PET-MAD-S 1.6 (machine-learned potential) gives Cd1 F6 Hf1 [R-3] (remark: doubtful: it relaxed to a cell whose proportions differ from the given one's by over 8%) a volume of 16 Å³ per atom.
DFT-PBEsol predicts that HfNb2Cu [P4/mmm] has a volume of 17 Å³ per atom.